Task: estimate the HSE result for a (11-20) slab of FrK2H3 in P-3m1, no. 164 (4.1 Å slab).
Answer: film thickness t from the outermost nuclear positions 2.702 Å and minimum interatomic distance 2.584 Å

Q: What does HSE give for the (010) surface of K2CdSbH in P21/m (9.6 Å film)?
A: The film thickness t from the outermost nuclear positions is 7.729 Å and the minimum interatomic distance is 1.875 Å.

Q: What does HSE give for a (110) slab of AcOH in F-43m, no. 216 (8.3 Å slab)?
A: The film thickness t from the outermost nuclear positions is 6.748 Å and the minimum interatomic distance is 2.377 Å.

Task: estimate the r²SCAN result for a (11-20) slab of NiAgAl3 in R3m, no. 160 (4.2 Å slab).
Answer: film thickness t from the outermost nuclear positions 2.955 Å and minimum interatomic distance 2.275 Å

Q: What does HSE give for a (100) slab of Cd4ZnS4Te in I-4m2, no. 119 (6.2 Å slab) (remark: doubtful: the cells may differ in a second way, such as a distortion that only some of them made, so their differences needn't come from the stated change)?
A: The film thickness t from the outermost nuclear positions is 5.022 Å.

Q: What does r²SCAN give for a (100) slab of SrMg2In6 in Immm, no. 71 (6.7 Å slab) (remark: doubtful: the cells may differ in a second way, such as a distortion that only some of them made, so their differences needn't come from the stated change)?
A: The film thickness t from the outermost nuclear positions is 4.989 Å.

Task: estimate the HSE result for a (100) slab of RbNa2H3 in Immm, no. 71 (7.6 Å slab).
Answer: film thickness t from the outermost nuclear positions 6.117 Å and minimum interatomic distance 2.194 Å

Task: estimate the r²SCAN result for the (100) surface of Ca2PdH4 in I4/mmm (7.0 Å film).
Answer: film thickness t from the outermost nuclear positions 6.030 Å and minimum interatomic distance 1.648 Å

Task: estimate the GGA-PBEsol result for a (100) slab of BaIn3Bi in I4mm, no. 107 (4.9 Å slab) (remark: doubtful: the cells may differ in a second way, such as a distortion that only some of them made, so their differences needn't come from the stated change).
Answer: film thickness t from the outermost nuclear positions 4.385 Å

Task: estimate the GGA-PBEsol result for a (100) slab of NpOs2Si2 in I4/mmm, no. 139 (4.1 Å slab).
Answer: film thickness t from the outermost nuclear positions 3.235 Å

Q: What does HSE give for a (11-20) slab of CaAlSiH in P3m1, no. 156 (4.1 Å slab)?
A: The film thickness t from the outermost nuclear positions is 4.366 Å and the minimum interatomic distance is 1.675 Å.

Q: What does r²SCAN give for the (100) surface of BaAg2AlSe4 in I222 (10.4 Å film) (remark: doubtful: a label or description may not fit the structure that was computed)?
A: The film thickness t from the outermost nuclear positions is 9.862 Å.